First-principles data

When the point defect Ga_Sn (site 2 of 2) in Hf3Sn2S5Se5 in P3m1, trigonal (substitution level 1/6) is calculated with r2SCAN+rVV10, the ΔE_sub is 0.6 eV.
We ran r²SCAN on Ta4Se3S3 in Pm, monoclinic and found that its E_f is -1.0 eV atom⁻¹.
When YRhZnCd3 in R3m, rhombohedral is calculated with GGA-PBEsol (remark: doubtful), the modulus of rigidity (Hill average) is 22.51 GPa, the aggregate Young's modulus Y (VRH) is 62.95 GPa and the Poisson's ratio (Voigt–Reuss–Hill average) is 0.398.
We ran r²SCAN on the (101) surface of LaZnPO in P4/nmm (3.6 Å film) and found that its surface formation energy is 0.7 J/m^2.
When the (110) surface of TaNb4CN4 in I4mm (8.8 Å film) is calculated with r2SCAN+SOC (remark: doubtful: it includes the strain energy of another functional's geometry), the surface formation energy is 1.4 J/m^2.
We ran r²SCAN on Hf2Te3 in R-3, rhombohedral and found that its E_f is -0.9 eV atom⁻¹.
We ran DD-r2SCANH on NaSc2BiO6 in R3, rhombohedral (remark: doubtful) and found that its calculated max. energy gap near EF is 4.079 eV.
We ran r2SCAN+D3(BJ) on ZrVS2Se2 in P2/m, monoclinic and found that its mean density of states in a window of roughly ±0.2 eV centred on EF is 0.333 states/eV per atom, its spin polarization near the Fermi level is 72.83 % and its largest local spin magnetic moment μ_spin is 1.331 μ_B.